First-principles data

At the r²SCAN+rVV10 level, a free-standing (011) film of 6 cation layers cut from polar orthorhombic (Pca21) HfO2 (polar axis c, with 3 H2O taken up on each face and 1 × (H⁺ taken off on the positive face and H⁺ added on the negative face) per 37 Å² cell) (remark: not checked against measurements) shows a cation layer 1–2 spacing (numbering from the +P face) of 1.667 Å, a cation layer 2–3 spacing (numbering from the +P face) of 1.832 Å, a cation layer 3–4 spacing (numbering from the +P face) of 1.757 Å, a cation layer 4–5 spacing (numbering from the +P face) of 1.806 Å and a cation layer 5–6 spacing (numbering from the +P face) of 1.698 Å. At the r²SCAN+rVV10 level, a Pca2_1 Hf0.5Zr0.5O2 (101) slab in vacuum (8 cation layers) (polar axis c, Hf and Zr in alternate planes, at +1.5% biaxial strain, bare) (remark: not checked against measurements; it may have no barrier to the lower form; only metastable) shows a cation layer 1–2 spacing (numbering from the +P face) of 1.291 Å, a cation layer 2–3 spacing (numbering from the +P face) of 2.071 Å, a cation layer 3–4 spacing (numbering from the +P face) of 1.658 Å, a cation layer 4–5 spacing (numbering from the +P face) of 1.820 Å, a cation layer 5–6 spacing (numbering from the +P face) of 1.815 Å and a cation layer 6–7 spacing (numbering from the +P face) of 1.914 Å. At the r²SCAN+rVV10 level, a Pca2_1 ZrO2 (011) slab in vacuum (8 cation layers) (polar axis c, with 3 H2O taken up on each face and 1 × (H⁺ taken off on the positive face and H⁺ added on the negative face) per 38 Å² cell) (remark: not checked against measurements) shows a cation layer 1–2 spacing (numbering from the +P face) of 1.673 Å, a cation layer 2–3 spacing (numbering from the +P face) of 1.849 Å, a cation layer 3–4 spacing (numbering from the +P face) of 1.773 Å, a cation layer 4–5 spacing (numbering from the +P face) of 1.803 Å, a cation layer 5–6 spacing (numbering from the +P face) of 1.784 Å and a cation layer 6–7 spacing (numbering from the +P face) of 1.818 Å.